{"formula": "CaInMoF₆", "sg": "P3̄1c", "xc": "r²SCAN+U shifted to the HSE06 gap", "refractive index in the long-wavelength limit": 1.63, "clamped-ion dielectric permittivity ε(∞)": 2.67, "refractive index at 589 nm": 1.67, "double refraction at long wavelengths": 0.021, "birefringence at a wavelength of 589 nm": 0.022, "Abbe value": 21}
{"formula": "TiRh₂", "sg": "Pnma", "xc": "r2SCAN", "n(Ti 3d) per atom summed over filled states": 2.7, "occupied Ti 3d band center relative to the Fermi level [eV]": -2.72, "n(Rh 4d) per atom summed over filled states": 8.3, "occupied Rh 4d band center relative to the Fermi level [eV]": -2.91}